Computed values

| Formula | Case | Theory | Remark | EB(F 1s) (adsorbate-free surface E_vac = 0, calibrated to one experimental line) [eV] |
|---|---|---|---|---|
| bare Si0.5Ge0.5(100) slab with surface dimers buckled in a p(2 × 2) pattern | F atom (bonded to Si of the surface; F-surface Si 1.62 Å) of reacted XeF2 (split into Xe (with no bond to the surface) and 2 × F (on Si)), coverage 0.82 per nm² | r2SCAN ΔSCF on r2SCAN+rVV10 geometries | its lab check passed, but had no case like this; one random arrangement of the alloy; other products may be lower | 690.06 |